First-principles data

compound & functional & remark & result \\
\hline
single Re adatom on free-standing monolayer h-BN with an H-terminated six-atom ring vacancy (6 rim atoms, one H each) & HSE06+rVV10 on r2SCAN+rVV10 geometries & the same calculation in r2SCAN+rVV10 missed its lab check; the path didn't fully converge; a second code binds it more weakly & ΔE_TS for atom permeation, referenced to the gas-phase atom 0.11 eV \\
single Mo atom on freestanding pristine monolayer WS2 in the 1H phase & r2SCAN+rVV10 & this method missed its lab check & ΔE_TS for atom permeation, referenced to the gas-phase atom 2.31 eV; formation energy of the pass-through transition state, referenced to bulk Mo 8.30 eV \\
one Ru atom on free-standing monolayer 1T-PtSe2 with one Se vacancy in the upper face & rev-vdW-DF2 on r2SCAN+rVV10 geometries & the same calculation in r2SCAN+rVV10 missed its lab check; the top is a crossing of two electronic states & ΔE_TS for atom permeation, referenced to the gas-phase atom -2.66 eV; transition-state energy for passing through the sheet, relative to an adatom on the pristine sheet 0.86 eV \\
lone molybdenum atom on a free-standing one-layer 1H-WSe2 membrane with a top-side Se vacancy dimer & rev-vdW-DF2 on r2SCAN+rVV10 geometries & the same calculation in r2SCAN+rVV10 missed its lab check; the top is a crossing of two electronic states & ΔE_TS for atom permeation, referenced to the gas-phase atom -1.22 eV; transition-state energy for passing through the sheet, relative to an adatom on the pristine sheet -0.39 eV \\
one tungsten atom on free-standing monolayer 1H-WSe2 with oxygen in place of one selenium of the upper face & rev-vdW-DF2 on r2SCAN+rVV10 geometries & the same calculation in r2SCAN+rVV10 missed its lab check; the top is a crossing of two electronic states & ΔE_TS for atom permeation, referenced to the gas-phase atom -1.22 eV; transition-state energy for passing through the sheet, relative to an adatom on the pristine sheet 0.10 eV \\
Ca/GaSe monolayer with one upper-face Se monovacancy (one Ca atom, no substrate) & HSE06+rVV10 on r2SCAN+rVV10 geometries & the same calculation in r2SCAN+rVV10 missed its lab check & ΔE_TS for atom permeation, referenced to the gas-phase atom -1.60 eV; transition-state energy for passing through the sheet, relative to an adatom on the pristine sheet -0.11 eV \\
one Ti atom on free-standing monolayer 1H-MoS2 with Re in place of one Mo & RPBE on r2SCAN+rVV10 geometries & the same calculation in r2SCAN+rVV10 missed its lab check & ΔE_TS for atom permeation, referenced to the gas-phase atom -1.01 eV; transition-state energy for passing through the sheet, relative to an adatom on the pristine sheet 1.07 eV \\
single indium adatom on suspended monolayer ZrS2 (1T polytype) without defects & RPBE on r2SCAN+rVV10 geometries & the same calculation in r2SCAN+rVV10 missed its lab check; may not be converged & ΔE_TS for atom permeation, referenced to the gas-phase atom 2.78 eV \\
single tantalum adatom on suspended monolayer GaSe without defects & r2SCAN+rVV10 & this method missed its lab check; the highest hop lies on one face, not in the crossing & ΔE_TS for atom permeation, referenced to the gas-phase atom -1.33 eV; formation energy of the pass-through transition state, referenced to bulk Ta 6.98 eV \\
one Mo atom on free-standing pristine monolayer 1H-MoS2 & HSE06+rVV10 on r2SCAN+rVV10 geometries & the same calculation in r2SCAN+rVV10 missed its lab check; the saddle is unconfirmed & ΔE_TS for atom permeation, referenced to the gas-phase atom 0.48 eV \\
lone lithium atom on a free-standing one-layer 1T-PtSe2 membrane with two Se vacancies, one in each face and as near each other as possible & rev-vdW-DF2 on r2SCAN+rVV10 geometries & the same calculation in r2SCAN+rVV10 missed its lab check; may not be converged & ΔE_TS for atom permeation, referenced to the gas-phase atom -1.92 eV; transition-state energy for passing through the sheet, relative to an adatom on the pristine sheet 0.09 eV \\
one Na atom on free-standing pristine monolayer 1T-ZrS2 & r2SCAN+rVV10 & this method missed its lab check; may not be converged & ΔE_TS for atom permeation, referenced to the gas-phase atom 2.18 eV; formation energy of the pass-through transition state, referenced to bulk Na 3.31 eV \\
single Ti atom on freestanding monolayer h-BN with a tetravacancy (one B and its three nearest neighbours missing) & rev-vdW-DF2 on r2SCAN+rVV10 geometries & the same calculation in r2SCAN+rVV10 missed its lab check; the top is a crossing of two electronic states & ΔE_TS for atom permeation, referenced to the gas-phase atom -3.13 eV; transition-state energy for passing through the sheet, relative to an adatom on the pristine sheet -2.22 eV \\
one B atom on free-standing monolayer h-BN with a divacancy & RPBE-D3(0) on r2SCAN+rVV10 geometries & r2SCAN+rVV10 missed the one such barrier measured; changing places with one of the sheet's atoms may be far easier; partly strain, at r2SCAN+rVV10's lattice constant & energy at the permeation saddle point (free-atom limit taken as zero) -9.50 eV; energy relative to an adatom on the pristine sheet (at the transition state for passing through) -8.93 eV \\
one Zn atom on free-standing pristine monolayer 1T-HfS2 & rev-vdW-DF2 on r2SCAN+rVV10 geometries & the same calculation in r2SCAN+rVV10 missed its lab check; may not be converged & ΔE_TS for atom permeation, referenced to the gas-phase atom 3.27 eV \\
one Mo atom on free-standing monolayer 1T-PtSe2 with one Pt vacancy & HSE06+rVV10 on r2SCAN+rVV10 geometries & the same calculation in r2SCAN+rVV10 missed its lab check & ΔE_TS for atom permeation, referenced to the gas-phase atom -2.79 eV; transition-state energy for passing through the sheet, relative to an adatom on the pristine sheet -1.22 eV \\
lone potassium atom on a free-standing one-layer 1H-MoTe2 membrane with one vacant Te column (two Te atoms missing) & HSE06+rVV10 on r2SCAN+rVV10 geometries & the same calculation in r2SCAN+rVV10 missed its lab check; the highest hop lies on one face, not in the crossing & ΔE_TS for atom permeation, referenced to the gas-phase atom -0.26 eV; transition-state energy for passing through the sheet, relative to an adatom on the pristine sheet 1.30 eV \\
single palladium adatom on suspended monolayer ZrS2 (1T polytype) without defects & rev-vdW-DF2 on r2SCAN+rVV10 geometries & the same calculation in r2SCAN+rVV10 missed its lab check; may not be converged & ΔE_TS for atom permeation, referenced to the gas-phase atom -1.19 eV \\
individual Nb atom on free-standing graphene with a pore-6 defect (six atoms of one ring removed), its 6 edge atoms each decorated with a single F & rev-vdW-DF2 on r2SCAN+rVV10 geometries & the same calculation in r2SCAN+rVV10 missed its lab check & ΔE_TS for atom permeation, referenced to the gas-phase atom -1.59 eV; transition-state energy for passing through the sheet, relative to an adatom on the pristine sheet -0.12 eV \\
lone Al adatom on a suspended 1H-MoS2 sheet, one layer thick, with a 21.8° tilt boundary of pentagons and heptagons with Mo-Mo bonds & rev-vdW-DF2 on r2SCAN+rVV10 geometries & the same calculation in r2SCAN+rVV10 missed its lab check; the top is a crossing of two electronic states & ΔE_TS for atom permeation, referenced to the gas-phase atom -3.18 eV; transition-state energy for passing through the sheet, relative to an adatom on the pristine sheet -1.68 eV \\
single scandium adatom on suspended monolayer GaS without defects & HSE06+rVV10 on r2SCAN+rVV10 geometries & the same calculation in r2SCAN+rVV10 missed its lab check; the highest hop lies on one face, not in the crossing & ΔE_TS for atom permeation, referenced to the gas-phase atom -0.83 eV \\
single niobium adatom on suspended monolayer TiS2 (1T polytype) without defects & RPBE on r2SCAN+rVV10 geometries & the same calculation in r2SCAN+rVV10 missed its lab check & ΔE_TS for atom permeation, referenced to the gas-phase atom -4.30 eV \\
one Ta atom on free-standing monolayer 1T-PtSe2 with one Pt vacancy & rev-vdW-DF2 on r2SCAN+rVV10 geometries & the same calculation in r2SCAN+rVV10 missed its lab check; may not be converged; the atom pulls one of the sheet's from its place & ΔE_TS for atom permeation, referenced to the gas-phase atom -8.13 eV \\
one K atom on free-standing monolayer GaS with one S vacancy in the upper face & HSE06+rVV10 on r2SCAN+rVV10 geometries & the same calculation in r2SCAN+rVV10 missed its lab check; may not be converged & ΔE_TS for atom permeation, referenced to the gas-phase atom 1.49 eV; transition-state energy for passing through the sheet, relative to an adatom on the pristine sheet 2.71 eV \\